DFT results

1. MgCu2SnTe4 [I-42m]: r2SCAN meta-GGA hole effective mass (harmonic mean over directions) 0.166 m_0, G_Hill 19.74 GPa, isotropic Young's modulus in the Voigt–Reuss–Hill (VRH) scheme 52.04 GPa, elastic stiffness constant C11 62.98 GPa, elastic stiffness constant C12 39.88 GPa
2. PtPd3Ge4 [Pm]: r2SCAN+rVV10 density of electronic states g(E) within roughly 0.2 eV on either side of the Fermi level 0.251 states/eV per atom
3. thortveitite-type indium disilicate: r2SCAN meta-GGA (remark: doubtful) hole effective mass (harmonic mean over directions) 2.272 m_0
4. AuI4Li3 [Amm2]: HSE06 hybrid DFT CBM effective mass 0.26 m_0